C8H14N4O4 (P-1) / r2SCAN+rVV10 / hole mass (at 2° from c): 13 m_e / hole mass (at 3° from [1−10]): 41 m_e
Cs7O2Br3 (I4/mmm) / r2SCAN+rVV10 / hole mass (in the ab plane): 0.84 m_e
RbPbTbCl6 (P-31c) / r2SCAN+rVV10 / hole mass (in the ab plane): 12 m_e / hole mass (along c): 19 m_e
Tl4SmY3S8 (R-3m) / r2SCAN+rVV10 / hole mass (in the ab plane): 0.58 m_e / hole mass (along c): 0.21 m_e
RhSeBr (P21/m) / r2SCAN+rVV10 / hole mass (at 17° from the normal to the ab plane): 0.74 m_e / hole mass (along b): 2.1 m_e / hole mass (at 17° from a): 2.2 m_e
Hg3H2As2O8 (C2/c) / r2SCAN+rVV10 / hole mass (at 18° from [101]): 0.64 m_e / hole mass (along b): 3.3 m_e / hole mass (at 4° from [10−1]): 5.4 m_e
ZnHfF6 (R-3) / r2SCAN meta-GGA / hole mass (in the ab plane): 2.5 m_e / hole mass (along c): 2.4 m_e
SrTiF6 (strontium hexafluorotitanate) (R-3) / r2SCAN meta-GGA / hole mass (in the ab plane): 31 m_e / hole mass (along c): 19 m_e
KNbB2O6 (Pmn21) / r2SCAN meta-GGA / hole mass (along b): 1.8 m_e / hole mass (along c): 2.3 m_e / hole mass (along a): 3.5 m_e
Sc2TiO5 (Pnma) / r2SCAN meta-GGA / hole mass (along c): 2.3 m_e / hole mass (along b): 4.8 m_e / hole mass (along a): 8.7 m_e
C6H14Cl4N4 (Pnnm) / r2SCAN+rVV10 / hole mass (along a): 5.4 m_e / hole mass (along b): 11 m_e / hole mass (along c): 17 m_e
Bi3AuO6 (Cmc21) / r2SCAN meta-GGA / hole mass (along a): 1.9 m_e / hole mass (along c): 5.8 m_e / hole mass (along b): 7.6 m_e
K2(OH)Br (P21/m) / r2SCAN meta-GGA / hole mass (along b): 7.6 m_e / hole mass (at 3° from c): 24 m_e
Na3LiWO5 (P-1) / r2SCAN meta-GGA / hole mass (at 2° from b): 1.8 m_e / hole mass (at 3° from the normal to the bc plane): 13 m_e
C28H24N2O4S4 (P-1) / r2SCAN+rVV10 / hole mass (at 3° from a): 5.6 m_e
RbRuCl6 (R-3m) / r2SCAN+rVV10 / hole mass (in the ab plane): 1.4 m_e / hole mass (along c): 4.4 m_e